ordered Mo<sub>0.25</sub>W<sub>0.75</sub> in P4/mmm; RPA@r²SCAN; E<sub>form</sub> 0.01 eV atom⁻¹
Cs2K2BeBi2 in R-3m; DFT (r2SCAN); E<sub>form</sub> -0.41 eV atom⁻¹
AgScGeO4 in I-4; WC; E<sub>form</sub> -1.90 eV atom⁻¹
CdIn<sub>2</sub>GeAs<sub>4</sub> in I-42m; DFT (r2SCAN); E<sub>form</sub> -0.27 eV atom⁻¹
Zn<sub>2</sub>MgO<sub>3</sub> in P-3m1; WC; E<sub>form</sub> -1.84 eV atom⁻¹
Ti2Al3 in C2/m; SevenNet-l3i5 (machine-learned potential) (remark: doubtful: it relaxed to a cell whose proportions differ from the given one's by over 8%); E<sub>form</sub> -0.42 eV atom⁻¹
BaCaPI in R3m; AM05; E<sub>form</sub> -1.58 eV atom⁻¹
Mg<sub>2</sub>Ni<sub>3</sub>As in R-3m; DFT-PBEsol; E<sub>form</sub> -0.40 eV atom⁻¹
Nb<sub>3</sub>Ru<sub>6</sub>MnFe<sub>2</sub> in Immm; DFT (r2SCAN); E<sub>form</sub> -0.26 eV atom⁻¹
ordered Sr<sub>0.5</sub>Ca<sub>0.5</sub>S in R-3m; DFT-PBEsol; E<sub>form</sub> -2.21 eV atom⁻¹
TaV<sub>5</sub>Sn<sub>6</sub> in Immm; DFT (r2SCAN); E<sub>form</sub> -0.04 eV atom⁻¹
Sc<sub>3</sub>AuGa<sub>2</sub>AlGe<sub>2</sub> in Amm2; hybrid DFT (HSE06); E<sub>form</sub> -0.69 eV atom⁻¹
SrIrRhSe<sub>6</sub> in P312; DFT (LDA); E<sub>form</sub> -0.51 eV atom⁻¹
YPO<sub>2</sub>F<sub>2</sub> in P-4m2; DFT (r2SCAN); E<sub>form</sub> -2.50 eV atom⁻¹
ordered NiTe<sub>0.25</sub>S<sub>0.75</sub> in Pm; optB86b-vdW (remark: doubtful: it includes the strain energy of another functional's geometry); E<sub>form</sub> -0.38 eV atom⁻¹
Sc<sub>2</sub>PO in R-3m; DFT (r2SCAN); E<sub>form</sub> -2.29 eV atom⁻¹
KMg<sub>2</sub>Cd<sub>2</sub>P<sub>3</sub> in R-3m; SCAN+rVV10; E<sub>form</sub> -0.54 eV atom⁻¹
ScNbGe in P4/nmm; DFT (LDA) (remark: doubtful: it includes the strain energy of another functional's geometry); E<sub>form</sub> -0.68 eV atom⁻¹
Ag2Sb2SeS5 in Cm; DFT (r2SCAN); E<sub>form</sub> -0.07 eV atom⁻¹
SrAlGaS<sub>2</sub>Se<sub>2</sub> in Ama2; DFT-PBEsol; E<sub>form</sub> -1.25 eV atom⁻¹
AgCdCl<sub>3</sub> in C2/m; PET-OMAD-S (machine-learned potential); E<sub>form</sub> -0.83 eV atom⁻¹
Sr<sub>2</sub>HfSe<sub>4</sub> in I4/mmm; hybrid DFT (HSE06); E<sub>form</sub> -1.80 eV atom⁻¹
Mn2CdGe in I4mm; PET-OMat-S (machine-learned potential); E<sub>form</sub> 0.09 eV atom⁻¹
SrZn<sub>2</sub>GaSi in I4mm; DFT-PBEsol; E<sub>form</sub> -0.38 eV atom⁻¹